Computed values

Within RPBE//r2SCAN+rVV10, the etch step *AlCl + *Cl → AlCl2(g) (the Al is an adatom, and takes Cl from the terrace) on (110) RuAl with 4.0 Cl nm⁻² on its terrace (1.00 nm² cell) (remark: not checked against measurements; its electronic state is in doubt; r2SCAN+rVV10's magnetism here may be an artefact; the open-shell product is less sure) is found to have a reaction energy (to the separated products) of 2.71 eV, a desorption energy of the gaseous product of 2.67 eV and a desorption energy of the gaseous product (from its lowest adsorbed form found) of 2.65 eV.

Within rev-vdW-DF2//r2SCAN+rVV10, the reaction [C2H3O2]* + Mo(CO)6 → [C2H3O2]Mo(CO)5* + CO at a full inhibitor layer of acetic acid (bound by AcOH → C2H3O2* + ½ H2; 7.4 per nm²), less one molecule per cell, on clean W(110) (1.48 nm² cell) (remark: not checked against measurements) is found to have a reaction energy (from the separated reactants to the adsorbed products) of 0.89 eV and a reaction energy (from the separated reactants to the separated products) of 1.01 eV.

the reaction Ni(CH2CHCH2)* + H* → Ni* + CH3CHCH2* on Ni-terminated δ-Ni2Si(100) (axes b < a < c) was studied in rev-vdW-DF2 (remark: this method puts whole depositions too far uphill), where its reaction energy (each species adsorbed separately) equals -0.20 eV.

The reaction [C4H9S]* + AlEt3 → Et* + [C4H9S]AlEt2 (AlEt3 = triethylaluminium) at a full inhibitor layer of butanethiol (bound by BuSH → C4H9S* + ½ H2; 5.9 per nm²), less one molecule per cell, on clean Mo(110) (1.54 nm² cell) was studied in r2SCAN+rVV10 (remark: not checked against measurements), where its reaction energy (from the separated reactants to the adsorbed products) equals 0.65 eV.

the loss of one H atom from adsorbed CH₂C(O)CHCO to the Ru(101̄1) surface, leaving CHC(O)CHCO* and H* was studied in RPBE//rev-vdW-DF2 (remark: not checked against measurements), where its reaction energy (each species adsorbed separately) equals 0.16 eV.

Within rev-vdW-DF2, the dissociation step *CH₃N(CH₃)CH₂CN(CH₃)CH₃ → *CH₃N(CH₃)CH₂C + *N(CH₃)₂ on the (110) facet of NiAl terminated by both Al and Ni (remark: not checked against measurements) is found to have a reaction energy (each species adsorbed separately) of -0.20 eV.

Within rev-vdW-DF2, the reaction Ir(hfac)(CO)2* → Ir(CF3C(O)CC(CF3)O)(CO)2* + H* on Ir(111) (hfac: hexafluoroacetylacetonate) (remark: this method puts whole depositions too far uphill) is found to have a reaction energy (each species adsorbed separately) of -0.10 eV.

Within r2SCAN+rVV10//rev-vdW-DF2, SiHCl₂(ads) → SiCl₂(ads) + H(ads) on Ti₅Si₃(0001) with mixed Si/Ti termination (remark: not checked against measurements; run without spin, with rev-vdW-DF2's change with spin added; the program warned about an electronic state) is found to have a reaction energy (each species adsorbed separately) of -0.96 eV.

the reaction Ti(N(CH3)2)2* → Ti(CH3NCH2)(N(CH3)2)* + H* on Al-terminated γ-TiAl(110) was studied in RPBE//rev-vdW-DF2 (remark: this method puts whole depositions too far uphill; may include the slab's own magnetism), where its reaction energy (each species adsorbed separately) equals -0.14 eV.

Within PBE0-D3(BJ) on r2SCAN+rVV10 geometries, the reaction Si-CH3 + H2O → Si-OH + CH4 of one molecule with one Si-CH3 bond in low-k organosilicate glass (SiCOH) with a 1:3 CH3:Si ratio (Si₃₀C₁₀O₅₅H₃₀ supercell) (at one 1.83 Å bond picked as typical, with the attacked Si bonded to O at 1.61, O at 1.63, O at 1.65 and C at 1.83 Å, and the leaving C to 3 H and 1 Si at angles of 110°, 111° and 112° to the bond) (remark: the same calculation in r2SCAN+rVV10 missed its lab check on reaction energies; the glass is a bond-switching model) is found to have a reaction energy (from the free gas and the empty glass, with the by-product removed to the gas, negative if favourable) of -0.98 eV.

The reaction O-[C3H9Si]* + MoCl5 → O-MoCl4* + [C3H9Si]Cl at a full inhibitor layer of (dimethylamino)trimethylsilane (bound by SiMe3(NMe2) + H* → SiC3H9* + C2H7N; 2.0 per nm²) on β-Si3N4(0001) with 6.0 OH and 6.0 NH per nm² (1.50 nm² cell) was studied in HSE06-D3(BJ)//r2SCAN+rVV10 (remark: not checked against measurements; the slab has a lower form), where its reaction energy (from the separated reactants to the adsorbed products) equals -0.23 eV.

The reaction O-H* + SiMe2(tBu)(NMe2) → O-SiMe2(tBu)* + HNMe2 (SiMe2(tBu)(NMe2) = (tert-butyl)(dimethylamino)dimethylsilane) on amorphous Al2O3 with 7.2 OH per nm² (1.11 nm² cell) was studied in HSE06-D3(BJ)//r2SCAN+rVV10 (remark: not checked against measurements; one patch of a glass that a learned potential made; the slab has a lower form), where its reaction energy (from the separated reactants to the adsorbed products) equals -1.54 eV, its reaction energy (from the separated reactants to the separated products) equals -1.11 eV and its desorption energy of the gaseous product equals 0.43 eV.

Within optB88-vdW//rev-vdW-DF2, the decomposition of surface-bound C₂H₆ to 2 surface-bound CH₃ fragments on the Rh(211) facet (remark: not checked against measurements) is found to have a reaction energy (each species adsorbed separately) of -0.16 eV.

Within r2SCAN+rVV10, the etch step (*Si)2SiH2 + H(g) → (*Si)SiH3 + *Si• (H• breaking the Si-Si back bond; once the site has reacted with 1 H2) on Si(111), with one H on each top Si atom (1.15 nm² cell) (remark: not checked against measurements) is found to have a reaction energy (from the separated reactants to the product) of -1.27 eV.

Within rev-vdW-DF2//r2SCAN+rVV10, the etch step (*Ge)2(*GeCl)GeCl → the surface without it + GeCl2(g) (GeCl2 leaving, with its neighbour's Cl; once the site has reacted with 1 Cl2) on bare Ge(100), with buckled dimers (p(2×2)) (1.28 nm² cell) (remark: r2SCAN+rVV10 missed its lab check on desorption; for the first to leave a perfect terrace; other bonds change too) is found to have a reaction energy (to the separated products) of 2.98 eV and a desorption energy of the gaseous product of 1.35 eV.

Within r2SCAN+rVV10//rev-vdW-DF2, the reaction SiCl2CH3* → SiClCH3* + Cl* on Si-terminated CoSi2(111) (remark: not checked against measurements) is found to have a reaction energy (each species adsorbed separately) of -0.16 eV.